Simulation summary

The neutral iodine vacancy in Hf2Si2PI (P4mm, #99) (24-atom supercell, referenced to the pure elements) was studied in SevenNet-0 (machine-learned potential), where its E_form equals 2.57 eV.
Within GGA-PBEsol, an arsenic-on-phosphorus substitution in SrIrP (P213, #198) (As doping level: 12.5%) is found to have a lattice parameter a of 6.334 angstrom, a mean distance between the dopant and its 3 nearest neighbours of 2.393 angstrom and a relative variation of the volume per atom of 1.218 %.
MoSi4C5 (P3m1) was studied in GFN1-xTB (tight binding), where its DOS near EF (about ±0.4 eV) equals 0.216 states/eV per atom.
Within PET-OMAD-S+D3(BJ) (machine-learned potential), a chlorine-on-sulfur substitution in WS2 (tungsten disulphide) (P63/mmc, #194) (sublattice concentration 1/16) is found to have a substitution energy E_sub of 1.00 eV.